Computed values

With DFT-PBEsol, we obtain for the band of the Hf-O stretch of OH bonded to Hf (the lower in wavenumber of 2 such; one mode per cell) at the reacting site before the step O-H* + O-Hf(OH)3* → (O)2Hf(OH)2* + H2O (earlier: HfCl4 binds at O-H and loses Cl as HCl, then H2O replaces the grafted group's Cl with OH, releasing HCl (three times)) on a-SiO2 with 4.1 surface OH sites per nm² (1.5 nm² surface cell) (remark: not checked against measurements; one small patch, and a learned potential made the glass; rough, from few k-points) an infrared intensity (per cell, summed over both in-plane directions) of 53 km/mol.